Simulation summary

At the DFT-r2SCAN level, Li4P in I4_1/amd shows a V/N of 20.5 A^3/atom. At the DFT-r2SCAN level, LiCrHf2N4 in I-4m2 shows a maximum atomic magnetic moment μ_max of 2.42 μ_B, a saturation magnetization of 0.00 T and an energy change from FM to the most stable non-FM ordering of -106 meV per magnetic atom. At the r2SCAN, Reuss's bound at 300 K level, Tb3Te4Br in Pnma shows a r2SCAN Reuss-averaged bulk modulus at 300 K of 39.3 GPa. According to DFT-r2SCAN, LiCu2S2 in I-42d has a computed E_g of 0.00 eV.